First-principles data

| compound | symmetry | case | method | remark | result |
|---|---|---|---|---|---|
| ScSrSb | #129 | (100)-oriented surface, 6.8 Å film | r2SCAN+SOC | - | density of states within about 0.2 eV of the Fermi level 0.815 states/eV per atom |
| Pd8Rh | #139 | (110)-oriented surface, 17.4 Å film | PBEsol | - | density of states within about 0.2 eV of the Fermi level 2.168 states/eV per atom |
| Pd5Zn2Al | I4/mmm | (100) surface, 4.0 Å film | PBEsol | - | density of states within about 0.2 eV of the Fermi level 0.430 states/eV per atom |
| Ca4Pt3 | R-3m | - | r2SCAN | - | density of states within about 0.2 eV of the Fermi level 0.339 states/eV per atom |
| Mg5Sb | #65 | (100)-oriented surface, 8.9 Å film | r2SCAN | doubtful: the k-mesh, or the interpolation on it, may be too coarse | density of states within about 0.2 eV of the Fermi level 0.393 states/eV per atom |
| Zr5CaN6 | - | (010) surface slab, about 15 Å thick ({110} on the underlying cubic axes), with O for the outermost N | r2SCAN | - | density of states within about 0.2 eV of the Fermi level 0.414 states/eV per atom |
| Nb2Ta2Hf | - | (0001) surface slab, about 10 Å thick (on the ordered crystal's own axes), with V for the outermost Ta | PBEsol | - | density of states within about 0.2 eV of the Fermi level 1.315 states/eV per atom; spin polarisation near the Fermi level -18.27 %; largest spin moment on one atom 1.424 μB |
| CoEuGe3 | #107 | (100)-oriented surface, 6.4 Å film | PBEsol | doubtful | density of states within about 0.2 eV of the Fermi level 1.391 states/eV per atom; spin polarisation near the Fermi level 53.31 % |
| CrW2V5 | #139 | (100)-oriented surface, 10.6 Å film | HISS | - | density of states within about 0.2 eV of the Fermi level 0.784 states/eV per atom |
| Ga3Rh2Ru | #164 | (10-10)-oriented surface, 11.0 Å film | PBEsol | - | density of states within about 0.2 eV of the Fermi level 0.462 states/eV per atom |
| BiZnCu | #63 | 2D form, 2 layers | HSE06+D3(BJ) | - | density of states within about 0.2 eV of the Fermi level 0.211 states/eV per atom |
| Cu4Ca2SiGe | #164 | - | optB88-vdW | - | density of states within about 0.2 eV of the Fermi level 0.346 states/eV per atom |
| GaZn2Y | #194 | (10-10)-oriented surface, 3.7 Å film | PBEsol | - | density of states within about 0.2 eV of the Fermi level 0.969 states/eV per atom |
| CuIrBa | #12 | (100)-oriented surface, 10.6 Å film | MS1 | - | density of states within about 0.2 eV of the Fermi level 0.554 states/eV per atom |
| Mg2B | #164 | - | PBEsol | - | density of states within about 0.2 eV of the Fermi level 0.296 states/eV per atom; shear modulus (Hill average) 42.78 GPa; Young's modulus (Hill average) 105.4 GPa; elastic constant C11 181.2 GPa; elastic constant C12 31.61 GPa; elastic constant C13 21.98 GPa |
| WV2 | #164 | (10-10)-oriented surface, 7.3 Å film | HSE06 | - | density of states within about 0.2 eV of the Fermi level 0.770 states/eV per atom |
| AgPt2 | - | (11-20) surface slab, about 12 Å thick ({110} on the underlying cubic axes) | r2SCAN | - | density of states within about 0.2 eV of the Fermi level 1.071 states/eV per atom |
| ZnIrCrTi | #216 | - | HSE12 | - | density of states within about 0.2 eV of the Fermi level 0.026 states/eV per atom; spin polarisation near the Fermi level 100 %; largest spin moment on one atom 3.469 μB |
| MnAl2 | Fddd | (010) surface, 5.9 Å film | HSE06 | - | density of states within about 0.2 eV of the Fermi level 0.334 states/eV per atom; spin polarisation near the Fermi level -37.55 %; largest spin moment on one atom 3.572 μB |
| Zr2ZnSi | Amm2 | (010) surface, 7.6 Å film | HSE06 | - | density of states within about 0.2 eV of the Fermi level 0.505 states/eV per atom |
| Ir3Nb2Mg | #123 | (110)-oriented surface, 8.2 Å film | optB88-vdW | doubtful | density of states within about 0.2 eV of the Fermi level 0.687 states/eV per atom |
| Ta8Pd | I4/mmm | (100) surface, 19.3 Å film | r2SCAN | - | density of states within about 0.2 eV of the Fermi level 0.875 states/eV per atom |
| anti-post-perovskite V3PN | - | - | vdW-DF3-opt1 | - | density of states within about 0.2 eV of the Fermi level 0.741 states/eV per atom |
| Ti4Nb4Ir | I4/mmm | (100) surface, 9.6 Å film | r2SCAN | - | density of states within about 0.2 eV of the Fermi level 1.054 states/eV per atom |
| PdHfSb | #62 | (010)-oriented surface, 4.4 Å film | MS-PBEl | - | density of states within about 0.2 eV of the Fermi level 0.769 states/eV per atom |
| ZnRuMnV | #216 | (110)-oriented surface, 8.3 Å film | BEEF-vdW | doubtful | density of states within about 0.2 eV of the Fermi level 0.840 states/eV per atom; spin polarisation near the Fermi level -26.47 %; largest spin moment on one atom 3.595 μB |
| SnRuCe | #12 | - | N12 | - | density of states within about 0.2 eV of the Fermi level 1.971 states/eV per atom |
| Y2IrNi | Fm-3m | (110) surface, 4.8 Å film | r2SCAN | - | density of states within about 0.2 eV of the Fermi level 0.632 states/eV per atom |
| RhLaBa2O6 | #225 | (110)-oriented surface, 9.0 Å film | HSE06 | - | density of states within about 0.2 eV of the Fermi level 0.161 states/eV per atom; spin polarisation near the Fermi level -100 %; largest spin moment on one atom 1.084 μB |
| CuY6Se3S2 | #12 | (010)-oriented surface, 17.8 Å film | PBEsol | - | density of states within about 0.2 eV of the Fermi level 0.414 states/eV per atom |
| CuNiZr4 | #97 | (100)-oriented surface, 13.1 Å film | PBEsol | doubtful: the average over energy may be far from the value at the Fermi level itself, and can even change the other way | density of states within about 0.2 eV of the Fermi level 1.084 states/eV per atom |
| Al2NiPtTi2 | #187 | (11-20)-oriented surface, 8.7 Å film | r2SCAN | - | density of states within about 0.2 eV of the Fermi level 0.937 states/eV per atom |